crystal, symmetry, system, method, remark, result
MnFe2Ni3, C2/m, -, r²SCAN, -, density of states within about 0.2 eV of the Fermi level 0.894 states/eV per atom; spin polarisation near the Fermi level -67.70 %; largest spin moment on one atom 3.619 μB
La2Au3ZnGa4, P-4m2, "In substituting for Ga (site 1 of 3), 1 in 16", HSE, -, substitution energy 0.30 eV
Y2CF2, P-3m1, "(11-20) slab, 5.4 Å film", r²SCAN, -, surface energy 1.76 J/m²
MgAg5Zn, P4/mmm, "neutral silver vacancy (VAg) (12-fold site), 28-atom cell", r²SCAN+D3(BJ)-ATM, -, density of states within about 0.4 eV of the Fermi level 0.305 states/eV per atom
MgMn2O8, P-3m1, "two-dimensional structure, 3 layers", r²SCAN+D3(BJ), doubtful, hole mass (harmonic mean over directions) 2.162 m_e
Sb2Te2SeS, P-1, -, GGA-PBEsol, -, bulk modulus 22 GPa
ScAgCuIn, F-43m, -, HSE12, -, density of states within about 0.2 eV of the Fermi level 0.267 states/eV per atom; mean Fermi velocity 7.732 10⁵ m/s
Ca5ZnIn4, P4/mmm, "(110) slab, 8.0 Å film", GGA-PBEsol, "doubtful: the cells may differ in a second way, such as a distortion that only some of them made, so their differences needn't come from the stated change", work function 3.45 eV
YRh4Ga2Al, R-3m, "neutral yttrium vacancy (VY), 32-atom cell", r²SCAN, -, mean outward shift of the defect site's first shell of neighbours -0.104 Å; largest shift of a host atom 0.173 Å
CaGe2, P-3m1, "neutral Ca vacancy (8-fold site), 36-atom cell, Ge-rich", r²SCAN+SOC, doubtful: it includes the strain energy of another functional's geometry, formation energy 1.12 eV
stannite copper cadmium tin selenide, I-42m, "germanium atom occupying a selenium lattice site (GeSe), 1 in 16", HSE, doubtful: it includes the strain energy of another functional's geometry, substitution energy 2.87 eV
InGa3As2Sb2, C2, "aluminum atom occupying a gallium lattice site (AlGa) (site 2 of 2), 1 in 12", HSE, -, substitution energy -0.20 eV
orthorhombic perovskite YGaO3, -, "barium atom occupying an yttrium lattice site (BaY), 1 in 8", GGA-PBEsol, -, substitution energy 5.00 eV
ScCuOS, R-3m, -, HISS, -, calculated smallest direct gap 3.094 eV
wakefieldite (yttrium vanadate), -, "tungsten atom occupying an yttrium lattice site (W_Y), 1 in 6", vdW-DF-cx, "doubtful: the moment doesn't fit the electron count, so bands are partly filled on this k-mesh", net spin moment of the cell 0.721 μB; largest spin moment on one atom 0.312 μB
Hf4GeC2Bi, P-6m2, "Sb substituting for Ge, 1 in 4", HSE, -, substitution energy 0.17 eV